Computed values

According to RPBE, Mn substituting for Fe in pyrite FeS2 (Pa-3) (1 in 8) (remark: doubtful: it includes the strain energy of another functional's geometry) has an energy of substitution of 0.06 eV.
At the DFT-LDA level, a Nb-on-Zr substitution (Nb(Zr)) in monoclinic zirconia (P2₁/c) (sublattice concentration 1/8) (remark: doubtful: it includes the strain energy of another functional's geometry) shows an energy of substitution of 3.30 eV.
At the DFT (PBE) level, an Ag-on-Ni substitution (Ag(Ni)) in CoNi₃Si₈ (cobalt nickel silicide) (Pm-3m) (sublattice concentration 1/6) shows an energy of substitution of 3.46 eV.
At the PET-MAD-S 1.6 (machine-learned potential) level, an Al-on-Si substitution (Al(Si)) (site 2 of 2) in SnSi₂Ge₃ (P3m1) (sublattice concentration 1/8) shows an energy of substitution of -0.22 eV.
According to DFT (PBEsol), an In-on-Ge substitution (In(Ge)) in Cd₃GeS₄ (R3m) (sublattice concentration 1/4) has an energy of substitution of -0.47 eV.
According to DFT (PBE), a Ge-on-P substitution (Ge(P)) in BaAl₂P₂ (barium aluminum phosphide) (P6₃/mmc) (sublattice concentration 1/12) has an energy of substitution of 1.51 eV.
According to DFT (PBE), a P-on-O substitution (P(O)) in InCu₃O₂ (indium copper oxide) (R-3m) (sublattice concentration 1/8) (remark: doubtful) has an energy of substitution of 1.89 eV.
According to r²SCAN+D3(BJ), a B-on-Si substitution (B(Si)) in Si₄C₃Ge (P-43m) (sublattice concentration 1/32) has an energy of substitution of 1.71 eV.
According to DFT (PBE), Cr substituting for Mn in L12 MnPt3 (Pm-3m) (1 in 8) has an energy of substitution of 0.45 eV.
At the DFT-LDA level, a Ge-on-Si substitution (Ge(Si)) (site 3 of 3) in PbSiC₂ (P3m1) (sublattice concentration 1/12) (remark: doubtful: it includes the strain energy of another functional's geometry) shows an energy of substitution of 0.85 eV.
According to DFT (PBEsol), a Mg-on-Au substitution (Mg(Au)) (next to 4 Bi and 8 Pd) in Pd₆Au₃In₂Bi intermetallic (Fmmm) (sublattice concentration 1/6) has an energy of substitution of -1.00 eV.
At the DFT (PBE) level, an Al-on-Si substitution (Al(Si)) in sinoite (disilicon dinitride oxide) (sublattice concentration 1/12) shows an energy of substitution of 1.67 eV.
At the r2SCAN meta-GGA level, an Al-on-Mg substitution (Al(Mg)) in cubic perovskite potassium magnesium fluoride (sublattice concentration 1/7) (remark: doubtful: it includes the strain energy of another functional's geometry) shows an energy of substitution of 4.29 eV.
According to DFT (PBE), Si substituting for N (4-fold site) in HgTiN2 (P3m1) (1 in 18) has an energy of substitution of 3.49 eV.
At the DFT (PBE) level, a Zn-on-Ag substitution (Zn(Ag)) in LaAgPbSb (lanthanum silver lead antimonide) (P4/nmm) (sublattice concentration 1/8) shows an energy of substitution of -0.14 eV.
According to revPBE+D3, a Ge-on-P substitution (Ge(P)) in paraelectric cesium dihydrogen phosphate (sublattice concentration 1/4) (remark: doubtful: it includes the strain energy of another functional's geometry) has an energy of substitution of 4.27 eV.